Relaxed structures from a DFT study of an ordered monolayer of the carboxylic acid C13H26O2 (R-COOH → RCOO* + ½ H2, R = dodecyl) on bare Cu(110)

They can include metastable forms, forms that only their symmetry keeps from distorting, and reference structures, such as a clean host or a free molecule. Many lattices were held, and may come from another functional. Learned potentials proposed many of the starting structures, and made any amorphous part.

A slab (13 C, 12 Cu, 25 H and 2 O atoms), relaxed in rev-vdW-DF2 with the first 4 atoms held:
52
Lattice="-2.5175 3.5603 0 -2.5175 -3.5603 0 0 0 42" pbc="T T F"
Cu -1.259 -1.78 1
Cu -1.259 1.78 1
Cu -2.518 0 2.259
Cu 0 0 2.259
Cu -3.775 1.78 3.536
Cu -1.258 1.78 3.538
Cu -2.514 -0.003 4.846
Cu -2.516 3.557 4.849
Cu -3.772 1.761 6.099
Cu -1.253 1.77 6.101
Cu -2.513 -0.001 7.349
Cu -5.026 -0.005 7.36
O -2.387 -0.432 9.226
O -2.64 3.104 9.239
C -1.259 -0.698 9.764
H -3.765 1.052 10.776
C -1.291 -1.443 11.077
H -2.278 -1.289 11.54
H -1.719 2.333 11.534
C -2.685 2.433 12.058
H -0.242 -0.073 12.383
H -2.568 0.472 12.961
C -2.733 1.518 13.281
H -3.753 1.54 13.711
H -3.227 -1.689 13.97
C -1.738 1.882 14.38
H -4.436 -0.638 14.711
H -1.609 -0.093 15.255
C -1.816 0.943 15.583
H -2.856 0.932 15.964
H -2.347 -2.245 16.356
C -3.391 -2.247 16.726
H -3.594 -1.209 17.051
H -0.77 -0.663 17.602
C -0.986 0.373 17.925
H -2.037 0.36 18.276
H -4.057 0.748 18.754
C -2.594 -2.816 19.094
H -2.808 -1.778 19.411
H -2.506 2.331 19.98
C -0.222 -0.193 20.292
H -1.283 -0.21 20.61
H -3.321 0.191 21.181
C -4.385 0.189 21.486
H -2.094 -2.331 21.788
H -1.792 1.787 22.387
C -2.052 2.82 22.686
H -0.606 -0.77 22.955
H -2.673 -0.32 23.686
C -3.752 -0.336 23.912
H -4.031 0.672 24.261
H -3.909 -1.037 24.747

A slab (13 C, 12 Cu, 25 H and 2 O atoms), relaxed in rev-vdW-DF2 with the first 4 atoms held:
52
Lattice="-2.5175 3.5603 0 -2.5175 -3.5603 0 0 0 42" pbc="T T F"
Cu -1.259 -1.78 1
Cu -1.259 1.78 1
Cu -2.518 0 2.259
Cu 0 0 2.259
Cu -1.259 -1.78 3.538
Cu -1.259 1.78 3.536
Cu -2.517 0.002 4.847
Cu -0.002 0.003 4.852
Cu -3.777 -1.763 6.1
Cu -1.259 -1.772 6.103
Cu -2.521 -0.001 7.348
Cu -2.516 -3.557 7.363
O -2.401 0.416 9.227
O -2.655 -3.131 9.25
C -1.274 0.677 9.77
H -3.763 -1.07 10.775
C -1.311 1.427 11.08
H -2.306 1.292 11.53
H -1.747 -2.37 11.571
C -2.723 -2.46 12.078
H -0.294 0.047 12.404
H -2.622 -0.496 12.978
C -2.784 -1.543 13.299
H -3.807 -1.568 13.719
H -3.282 1.685 14.009
C -1.796 -1.899 14.407
H -4.487 0.617 14.731
H -1.702 0.072 15.296
C -1.9 -0.969 15.615
H -2.944 -0.974 15.983
H -2.437 2.234 16.415
C -0.969 -1.338 16.768
H -3.686 1.18 17.083
H -0.899 0.633 17.662
C -1.108 -0.409 17.973
H -2.163 -0.412 18.31
H -4.186 -0.769 18.825
C -2.727 2.78 19.151
H -2.935 1.736 19.456
H -2.675 -2.374 20.056
C -0.381 0.144 20.356
H -1.446 0.144 20.66
H -3.487 -0.231 21.267
C -4.555 -0.238 21.559
H -2.262 2.278 21.851
H -1.991 -1.841 22.472
C -2.242 -2.879 22.762
H -0.799 0.697 23.023
H -2.866 0.267 23.77
C -3.947 0.278 23.991
H -4.222 -0.733 24.335
H -4.111 0.975 24.828

A slab (13 C, 12 Cu, 25 H and 2 O atoms), relaxed in rev-vdW-DF2 with the first 4 atoms held:
52
Lattice="-2.5175 3.5603 0 -2.5175 -3.5603 0 0 0 42" pbc="T T F"
Cu -1.259 -1.78 1
Cu -1.259 1.78 1
Cu -2.518 0 2.259
Cu 0 0 2.259
Cu -3.776 -1.779 3.535
Cu -3.775 1.781 3.537
Cu -2.52 -3.553 4.847
Cu -2.518 0.004 4.844
Cu -3.784 -1.756 6.096
Cu -1.261 -1.766 6.099
Cu -2.526 0 7.344
Cu -2.523 -3.545 7.359
O -2.654 -3.038 9.227
O -2.4 0.478 9.21
C -1.276 0.771 9.741
H -3.703 -0.954 10.705
C -1.314 1.555 11.03
H -2.327 1.478 11.457
H -1.774 -2.305 11.581
C -2.766 -2.363 12.061
H -0.376 0.148 12.388
H -2.625 -0.398 12.948
C -2.831 -1.435 13.272
H -3.867 -1.424 13.665
H -3.359 1.735 14.036
C -1.884 -1.816 14.407
H -2.096 -2.853 14.73
H -1.754 0.155 15.295
C -1.992 -0.88 15.609
H -3.046 -0.852 15.949
H -2.559 2.282 16.465
C -1.102 -1.277 16.784
H -3.845 1.239 17.076
H -0.998 0.67 17.728
C -1.265 -0.369 18.002
H -2.336 -0.337 18.286
H -4.4 -0.805 18.945
C -2.958 2.753 19.21
H -3.204 1.701 19.457
H -2.899 -2.449 20.21
C -0.663 0.066 20.444
H -1.746 0.093 20.677
H -3.848 -0.421 21.46
C -2.416 3.16 21.681
H -2.695 2.114 21.913
H -2.36 -2.045 22.674
C -2.669 -3.081 22.905
H -1.24 0.526 23.095
H -3.379 -0.039 24.019
C -4.471 0.002 24.169
H -2.285 2.55 24.455
H -2.152 -2.886 25.018

A slab (12 Cu atoms), relaxed in rev-vdW-DF2 with the first 4 atoms held:
12
Lattice="-2.5175 3.5603 0 -2.5175 -3.5603 0 0 0 42" pbc="T T F"
Cu -1.259 -1.78 1
Cu -1.259 1.78 1
Cu -2.518 0 2.259
Cu 0 0 2.259
Cu -3.774 -1.78 3.576
Cu -3.773 1.78 3.575
Cu -2.516 -3.557 4.843
Cu -2.514 0.003 4.842
Cu -3.775 -1.775 6.19
Cu -1.257 -1.778 6.19
Cu -2.515 -3.553 7.372
Cu -2.514 0.004 7.372

A slab (26 C, 30 Cu, 50 H and 4 O atoms), relaxed in rev-vdW-DF2 with the first 10 atoms held:
110
Lattice="-7.5525 7.1206 0 -2.5175 -3.5603 0 0 0 42" pbc="T T F"
Cu -3.776 -1.78 1
Cu -1.259 -1.78 1
Cu -6.294 1.78 1
Cu -3.776 1.78 1
Cu -6.294 5.34 1
Cu -5.035 0 2.259
Cu -2.518 0 2.259
Cu 0 0 2.259
Cu -7.553 3.56 2.259
Cu -5.035 3.56 2.259
Cu -3.775 -1.781 3.546
Cu -1.26 -1.774 3.543
Cu -6.292 1.776 3.53
Cu -3.77 1.768 3.543
Cu -6.299 5.355 3.535
Cu -7.553 3.574 4.827
Cu -5.035 3.559 4.788
Cu -2.518 -3.548 4.862
Cu -5.029 -0.015 4.854
Cu -2.517 -0.003 4.859
Cu -3.775 -1.784 6.133
Cu -1.258 -1.759 6.123
Cu -6.288 1.775 6.08
Cu -3.774 1.773 6.105
Cu -6.292 5.36 6.085
Cu -5.034 3.567 7.243
Cu -7.507 3.558 7.303
Cu -5.081 0.002 7.382
Cu -2.532 -0.006 7.379
Cu -10.05 3.568 7.396
O -7.513 3.644 9.224
O -5.012 0.304 9.309
O -2.743 0.329 9.274
O -9.781 3.603 9.323
C -3.867 0.49 9.851
C -8.625 3.681 9.854
H -4.173 2.045 11.24
C -3.851 0.986 11.286
H -1.743 1.432 11.395
C -8.559 3.871 11.354
H -6.436 4.243 11.412
H -8.886 4.914 11.536
H -4.643 0.454 11.843
H -6.88 2.582 11.8
H -9.33 3.232 11.818
H -2.159 -0.186 11.932
C -2.494 0.867 11.975
C -7.179 3.636 11.96
C -2.508 1.336 13.43
C -7.128 3.975 13.448
H -2.909 -1.793 13.544
H -2.828 2.396 13.481
H -5.002 4.372 13.486
H -7.443 5.028 13.594
H -5.435 2.72 13.943
H -0.82 0.123 14.027
H -3.269 0.764 14
H -7.866 3.362 14.002
C -3.662 -2.379 14.106
C -5.742 3.778 14.059
C -5.675 4.17 15.534
C -3.63 -1.956 15.575
H -1.502 -1.566 15.647
H -6.064 1.008 15.582
H -5.986 5.228 15.645
H -3.933 -0.894 15.661
H -1.868 1.026 16.144
H -3.987 2.922 16.054
H -6.417 3.578 16.105
H -9.503 3.914 16.124
C -2.255 -2.145 16.218
C -4.293 3.982 16.156
C -6.753 0.827 17.627
C -2.196 -1.732 17.689
H -4.619 1.195 17.695
H -7.051 1.89 17.727
H -7.617 5.766 17.747
H -2.49 -0.668 17.784
H -5.089 -0.441 18.175
H -4.992 3.809 18.195
H -8.073 4.125 18.22
H -2.95 -2.306 18.263
C -5.38 0.624 18.265
C -8.37 5.188 18.32
C -5.332 1.039 19.735
H -3.194 1.371 19.82
H -5.614 2.107 19.824
C -8.308 5.595 19.792
H -1.043 -0.46 19.889
H -8.69 2.393 19.862
H -3.694 -0.252 20.309
H -6.103 0.477 20.297
H -6.646 4.317 20.332
H -1.516 -2.096 20.361
C -3.969 0.818 20.389
C -6.935 5.383 20.43
C -3.919 1.246 21.856
H -1.758 1.532 21.948
H -4.18 2.319 21.93
C -6.876 5.79 21.902
H -7.236 2.55 21.995
H -9.668 3.298 21.993
H -4.7 0.703 22.421
H -2.301 -0.072 22.493
C -2.554 1.001 22.499
C -8.022 1.996 22.535
H -5.233 4.488 22.507
H -7.646 5.23 22.466
H -2.526 1.347 23.545
H -7.999 2.32 23.588

A slab (30 Cu atoms), relaxed in rev-vdW-DF2 with the first 10 atoms held:
30
Lattice="-7.5525 7.1206 0 -2.5175 -3.5603 0 0 0 42" pbc="T T F"
Cu -3.776 -1.78 1
Cu -1.259 -1.78 1
Cu -6.294 1.78 1
Cu -3.776 1.78 1
Cu -6.294 5.34 1
Cu -5.035 0 2.259
Cu -2.518 0 2.259
Cu 0 0 2.259
Cu -7.553 3.56 2.259
Cu -5.035 3.56 2.259
Cu -3.775 -1.78 3.567
Cu -1.258 -1.779 3.565
Cu -6.291 1.781 3.565
Cu -3.775 1.782 3.564
Cu -6.293 5.34 3.563
Cu -5.036 0.001 4.831
Cu -2.518 0.002 4.832
Cu 0 0 4.83
Cu -7.555 3.56 4.83
Cu -5.036 3.562 4.834
Cu -3.776 -1.778 6.172
Cu -1.26 -1.779 6.173
Cu -6.293 1.781 6.172
Cu -3.777 1.782 6.171
Cu -6.296 5.341 6.168
Cu -7.554 3.56 7.35
Cu -5.035 0 7.352
Cu -2.518 0.003 7.352
Cu -0.001 0 7.352
Cu -5.037 3.562 7.351

A slab (26 C, 30 Cu, 50 H and 4 O atoms), relaxed in rev-vdW-DF2 with the first 10 atoms held:
110
Lattice="2.5175 7.1206 0 -5.035 3.5603 0 0 0 42" pbc="T T F"
Cu -1.259 1.78 1
Cu -3.776 5.34 1
Cu -1.259 5.34 1
Cu 1.259 5.34 1
Cu -1.259 8.901 1
Cu 0 0 2.259
Cu -2.518 3.56 2.259
Cu 0 3.56 2.259
Cu -2.517 7.121 2.259
Cu 0 7.121 2.259
Cu -1.258 1.771 3.543
Cu -3.773 5.339 3.538
Cu -1.263 5.348 3.542
Cu 1.258 5.346 3.545
Cu -1.256 8.895 3.543
Cu -2.525 3.546 4.844
Cu -0.004 3.563 4.805
Cu -2.514 10.665 4.85
Cu -2.514 7.136 4.855
Cu 0.005 7.124 4.866
Cu -1.274 1.776 6.121
Cu -3.787 5.34 6.069
Cu 1.274 5.332 6.141
Cu -1.242 5.36 6.079
Cu -1.256 8.882 6.18
Cu -5.015 3.586 7.335
Cu -2.484 3.601 7.337
Cu -0.004 3.558 7.28
Cu -2.559 7.058 7.396
Cu -0.002 7.099 7.407
O -2.074 4.208 9.121
O -2.734 6.395 9.212
O -0.061 0.179 9.258
O 0.221 6.913 9.349
C -2.335 5.3 9.732
C 1.368 7.074 9.887
H -0.218 4.343 11.225
C -2.164 5.281 11.239
H -1.54 9.763 11.296
C 1.483 6.989 11.391
H -1.556 3.218 11.455
H -1.854 6.293 11.548
H -2.782 8.525 11.513
H -0.752 0.877 11.749
C -1.187 4.219 11.743
H -3.172 5.117 11.67
H 0.5 6.747 11.823
C -2.481 9.541 11.831
H 1.011 3.445 13.233
C -0.98 4.29 13.256
H -0.242 8.782 13.272
C -2.251 9.583 13.339
H -0.271 2.261 13.523
H -0.661 5.313 13.537
H -4.47 3.49 13.629
H -1.495 7.568 13.57
C 0.056 3.29 13.772
H -1.946 4.122 13.774
C -1.185 8.601 13.823
H 1.833 5.823 13.871
H -2.741 6.104 15.242
C 0.301 3.39 15.277
H 1.073 7.866 15.28
C -0.926 8.7 15.325
H 0.625 4.42 15.525
H -3.123 2.612 15.571
H -4.021 4.927 15.565
H -0.2 6.681 15.606
H -0.653 3.234 15.817
C -3.691 5.96 15.794
C 0.126 7.716 15.834
H -1.875 8.539 15.873
H -1.445 5.219 17.274
C -3.43 6.086 17.295
H 2.372 6.978 17.318
C 0.387 7.846 17.334
H -3.092 7.117 17.519
H -1.794 1.758 17.555
H -2.739 4.06 17.615
H 1.077 5.822 17.663
H 0.652 2.394 17.844
C -2.397 5.093 17.827
C 1.42 6.855 17.871
H -0.566 7.714 17.883
H -0.166 4.347 19.323
C -2.139 5.242 19.326
C 1.675 7.013 19.369
H -1.389 9.675 19.384
H -1.791 6.273 19.534
H -0.49 0.924 19.57
H -1.474 3.214 19.69
H -2.703 8.546 19.739
C -1.119 4.247 19.88
H -3.095 5.128 19.874
H 0.717 6.908 19.914
C -2.347 9.577 19.932
H 1.12 3.483 21.391
C -0.85 4.422 21.375
C -2.093 9.752 21.43
H -0.126 8.807 21.47
H -4.241 3.657 21.617
H -0.482 5.45 21.557
H -0.212 2.381 21.807
C 0.158 3.413 21.925
H -1.804 4.338 21.929
H -1.467 7.708 21.865
H 1.982 6.11 21.974
C -1.095 8.738 21.991
H 0.356 3.576 22.996
H -0.912 8.898 23.065

A slab (26 C, 30 Cu, 50 H and 4 O atoms), relaxed in rev-vdW-DF2 with the first 10 atoms held:
110
Lattice="-7.5525 7.1206 0 -2.5175 -3.5603 0 0 0 42" pbc="T T F"
Cu -3.776 -1.78 1
Cu -1.259 -1.78 1
Cu -6.294 1.78 1
Cu -3.776 1.78 1
Cu -6.294 5.34 1
Cu -5.035 0 2.259
Cu -2.518 0 2.259
Cu 0 0 2.259
Cu -7.553 3.56 2.259
Cu -5.035 3.56 2.259
Cu -3.77 -1.787 3.539
Cu -6.303 1.784 3.532
Cu -3.774 1.783 3.521
Cu -6.299 5.344 3.549
Cu -8.807 5.337 3.553
Cu -5.025 0.012 4.801
Cu -2.504 -0.008 4.828
Cu -5.051 3.557 4.833
Cu -10.059 3.551 4.873
Cu -7.567 3.567 4.853
Cu -3.738 1.812 6.021
Cu -3.766 -1.787 6.115
Cu -1.264 -1.767 6.147
Cu -6.318 1.76 6.082
Cu -6.29 5.308 6.136
Cu -2.527 0.022 7.345
Cu -5.01 0.06 7.286
Cu -7.545 3.543 7.333
Cu -0.025 0.016 7.408
Cu -5.002 3.461 7.366
O -3.942 0.541 8.922
O -4.472 2.748 9.134
O -7.652 3.318 9.247
O -7.404 6.9 9.349
C -3.903 1.688 9.532
C -8.76 3.181 9.862
H -4.605 -1.355 10.404
C -3.046 1.786 10.771
H -2.328 -0.252 10.881
H -7.079 1.364 11.162
C -8.686 2.797 11.326
H -3.487 2.567 11.414
H -6.543 3.001 11.542
H -6.971 5.622 11.514
C -2.781 0.502 11.551
C -7.327 2.256 11.768
H -3.733 0.085 11.919
H -8.958 3.695 11.914
H -3.411 -2.391 12.351
C -1.849 0.765 12.734
H -1.166 -1.274 12.965
H -5.689 0.476 13.178
C -7.311 1.909 13.256
H -2.283 1.562 13.372
H -5.173 2.131 13.533
H -5.577 4.714 13.469
C -1.573 -0.462 13.6
C -5.964 1.384 13.751
H -7.588 2.805 13.846
H -2.524 -0.845 14.012
H -9.726 3.779 14.33
C -0.6 -0.179 14.744
H -7.437 4.914 14.986
H -4.399 -0.43 15.196
C -5.965 1.06 15.243
H -1.016 0.63 15.379
H -3.822 1.208 15.534
H -4.26 3.896 15.458
C -7.848 5.726 15.619
C -4.642 0.494 15.755
H -6.219 1.974 15.815
H -8.788 5.335 16.045
H -8.442 2.86 16.32
C -6.864 6.028 16.749
H -6.141 4.007 17.013
H -3.126 -1.335 17.222
C -4.662 0.188 17.252
H -7.275 6.846 17.377
H -5.493 -0.513 17.469
H -2.52 0.292 17.564
C -6.552 4.825 17.638
C -3.356 -0.405 17.778
H -4.895 1.115 17.812
H -7.491 4.436 18.071
H -7.142 1.961 18.328
C -5.567 5.141 18.763
H -4.863 3.115 19.057
H -1.873 -2.242 19.286
C -3.398 -0.707 19.275
H -8.491 2.409 19.378
H -4.234 -1.405 19.481
H -1.258 -0.614 19.601
C -5.262 3.949 19.671
C -2.101 -1.3 19.822
H -3.636 0.222 19.829
H -6.202 3.576 20.114
H -5.843 1.071 20.333
C -6.783 0.711 20.785
H -3.564 2.233 21.132
C -2.15 -1.576 21.325
H -7.173 1.553 21.387
H -8.17 3.994 21.367
H -2.991 -2.261 21.541
C -3.968 3.086 21.704
H -7.55 5.631 21.682
H -2.381 -0.635 21.859
C -8.401 4.952 21.864
H -4.88 2.74 22.217
H -5.744 -0.211 22.474
H -8.455 4.761 22.947

A slab (30 Cu atoms), relaxed in rev-vdW-DF2 with the first 10 atoms held:
30
Lattice="2.5175 7.1206 0 -5.035 3.5603 0 0 0 42" pbc="T T F"
Cu -1.259 1.78 1
Cu -3.776 5.34 1
Cu -1.259 5.34 1
Cu 1.259 5.34 1
Cu -1.259 8.901 1
Cu 0 0 2.259
Cu -2.518 3.56 2.259
Cu 0 3.56 2.259
Cu -2.517 7.121 2.259
Cu 0 7.121 2.259
Cu -1.258 1.78 3.58
Cu -3.776 5.34 3.582
Cu -1.259 5.341 3.582
Cu 1.258 5.341 3.581
Cu -1.259 8.901 3.58
Cu 0 -0.001 4.85
Cu -2.517 3.559 4.849
Cu 0 3.561 4.849
Cu -2.518 7.124 4.85
Cu 0 7.123 4.85
Cu -1.258 1.782 6.2
Cu -3.776 5.343 6.198
Cu -1.257 5.341 6.198
Cu 1.259 5.341 6.202
Cu -1.258 8.903 6.203
Cu 0.001 0.005 7.385
Cu -2.516 3.563 7.384
Cu 0.001 3.56 7.384
Cu -2.516 7.119 7.386
Cu 0.001 7.122 7.385

A slab (13 C, 18 Cu, 25 H and 2 O atoms), relaxed in rev-vdW-DF2 with the first 6 atoms held:
58
Lattice="-5.035 3.5603 0 -2.5175 -3.5603 0 0 0 42" pbc="T T F"
Cu -3.776 -1.78 1
Cu -1.259 -1.78 1
Cu -3.776 1.78 1
Cu -5.035 0 2.259
Cu -2.518 0 2.259
Cu 0 0 2.259
Cu -3.778 -1.78 3.539
Cu -6.292 1.774 3.541
Cu -3.777 1.784 3.542
Cu -5.035 -0.002 4.845
Cu -2.516 -0.004 4.804
Cu -5.032 3.557 4.846
Cu -3.772 -1.788 6.103
Cu -6.288 1.767 6.114
Cu -3.775 1.781 6.109
Cu -2.513 -0.01 7.273
Cu -5.004 -0.006 7.367
Cu -0.021 0.014 7.375
O -5.139 -0.289 9.285
O -4.892 3.245 9.277
C -6.275 -0.488 9.838
H -2.892 0.649 10.738
C -3.761 2.565 11.263
H -4.244 -1.748 11.388
C -2.756 1.432 11.509
H -4.785 2.239 11.499
H -6.049 -0.14 11.928
H -2.025 -1.08 12.438
C -2.951 0.82 12.896
H -3.984 0.431 12.979
C -1.968 -0.302 13.226
H -0.935 0.092 13.194
H -2.868 1.615 13.665
H -6.326 0.719 14.169
H -3.263 -1.332 14.622
C -2.229 -0.937 14.593
C -6.286 1.505 14.95
H -5.251 1.899 14.931
H -2.186 -0.151 15.373
H -5.636 -1.043 15.898
H -2.562 -3.081 16.334
C -6.561 0.87 16.313
H -4.551 0.136 16.642
C -5.587 -0.252 16.673
H -1.484 -1.905 17.094
H -2.446 0.757 17.649
C -5.858 -0.872 18.044
H -4.379 2.307 18.076
H -3.851 -1.624 18.353
C -2.374 1.562 18.409
H -5.804 -0.08 18.818
H -1.738 -0.99 19.415
C -2.625 0.968 19.795
H -3.668 0.603 19.85
C -1.661 -0.165 20.144
H -0.616 0.186 20.134
H -2.544 1.771 20.552
H -1.866 -0.583 21.142

A slab (13 C, 18 Cu, 25 H and 2 O atoms), relaxed in rev-vdW-DF2 with the first 6 atoms held:
58
Lattice="-5.035 3.5603 0 -2.5175 -3.5603 0 0 0 42" pbc="T T F"
Cu -3.776 -1.78 1
Cu -1.259 -1.78 1
Cu -3.776 1.78 1
Cu -5.035 0 2.259
Cu -2.518 0 2.259
Cu 0 0 2.259
Cu -3.776 -1.779 3.533
Cu -3.778 1.778 3.544
Cu -1.264 -1.779 3.552
Cu -5.044 -0.002 4.838
Cu -2.515 0.012 4.828
Cu -5.039 3.551 4.837
Cu -3.746 -1.748 6.052
Cu -3.81 1.773 6.122
Cu -6.285 1.748 6.157
Cu -2.494 0.052 7.312
Cu -2.524 -3.553 7.364
Cu -5.045 -0.072 7.392
O -1.507 0.533 8.999
O -4.592 -0.821 9.157
C -4.056 -1.882 9.601
H -6.393 1.513 10.323
C -3.417 -1.798 10.969
H -7.121 0.035 10.978
C -2.029 -2.43 11.114
H -3.376 -0.733 11.239
H -4.114 -2.284 11.681
H -4.406 1.24 12.007
C -6.499 1.481 12.492
H -1.428 -0.977 12.592
H -5.15 -0.19 12.74
C -5.116 0.914 12.794
H -2.173 -2.424 13.273
H -2.49 1.109 13.757
C -4.602 1.345 14.168
H -4.573 2.452 14.216
H -3.248 -0.317 14.478
C -3.225 0.789 14.523
H -5.331 1.03 14.941
H -3.134 -2.54 15.501
H -5.235 -1.223 15.948
C -2.733 1.231 15.901
H -1.363 -0.418 16.208
C -1.351 0.688 16.262
H -3.465 0.907 16.668
H -6.303 0.953 17.264
C -3.391 -2.435 17.647
H -3.389 -1.329 17.702
H -4.517 3.052 17.939
C -7.039 0.597 18.013
H -1.605 0.786 18.408
H -4.432 0.876 19.04
C -6.579 1.015 19.41
H -1.566 -1.442 19.484
H -5.144 -0.6 19.729
C -5.182 0.501 19.758
H -2.272 -2.916 20.156
H -4.869 0.822 20.764

A slab (13 C, 18 Cu, 25 H and 2 O atoms), relaxed in rev-vdW-DF2 with the first 6 atoms held:
58
Lattice="-5.035 3.5603 0 -2.5175 -3.5603 0 0 0 42" pbc="T T F"
Cu -3.776 -1.78 1
Cu -1.259 -1.78 1
Cu -3.776 1.78 1
Cu -5.035 0 2.259
Cu -2.518 0 2.259
Cu 0 0 2.259
Cu -3.778 -1.779 3.547
Cu -3.779 1.777 3.529
Cu -1.257 -1.777 3.555
Cu -2.516 -3.549 4.838
Cu -5.046 -0.014 4.818
Cu -2.516 0 4.849
Cu -3.817 1.74 6.043
Cu -3.752 -1.784 6.127
Cu -1.276 -1.734 6.164
Cu -5.052 -0.069 7.285
Cu -2.535 -3.542 7.374
Cu -2.528 0.082 7.447
O -6.162 -0.55 8.878
O -3.158 0.815 9.221
C -3.785 1.88 9.505
H -5.723 1.383 10.079
H -2.966 -3.221 10.399
C -4.846 1.838 10.58
C -5.246 3.175 11.199
H -4.536 1.103 11.343
H -2.279 -0.904 11.521
H -6.913 0.037 11.765
H -4.583 -2.026 12.044
C -1.425 -0.531 12.117
C -1.825 0.77 12.811
H -1.218 -1.302 12.886
H -3.873 0.19 13.204
H -3.477 -2.39 13.373
H -6.188 -0.899 13.708
C -3.009 0.601 13.761
H -2.756 -0.164 14.523
C -3.427 1.891 14.466
H -5.481 1.315 14.832
H -5.085 -1.269 15.037
H -2.764 -3.348 15.362
C -4.62 1.713 15.404
C -5.037 2.998 16.117
H -4.377 0.939 16.159
H -2.057 -1.13 16.483
H -6.694 -0.165 16.687
H -4.335 -2.23 17.032
C -1.194 -0.742 17.057
C -1.603 0.541 17.781
H -5.989 2.038 17.806
H -3.665 -0.016 18.092
H -3.266 -2.647 18.376
C -2.82 0.369 18.69
H -3.475 2.452 18.672
H -2.602 -0.413 19.441
C -3.242 1.656 19.399
H -4.14 1.498 20.019
H -4.959 -1.528 20.057

A slab (18 Cu atoms), relaxed in rev-vdW-DF2 with the first 6 atoms held:
18
Lattice="-5.035 3.5603 0 -2.5175 -3.5603 0 0 0 42" pbc="T T F"
Cu -3.776 -1.78 1
Cu -1.259 -1.78 1
Cu -3.776 1.78 1
Cu -5.035 0 2.259
Cu -2.518 0 2.259
Cu 0 0 2.259
Cu -3.777 -1.781 3.576
Cu -1.259 -1.781 3.576
Cu -3.777 1.78 3.576
Cu -5.036 -0.001 4.84
Cu -2.519 -0.001 4.839
Cu -0.001 -0.001 4.84
Cu -3.778 -1.782 6.184
Cu -1.26 -1.781 6.184
Cu -3.778 1.778 6.184
Cu -5.037 -0.002 7.372
Cu -2.519 -0.002 7.371
Cu -0.002 -0.002 7.371
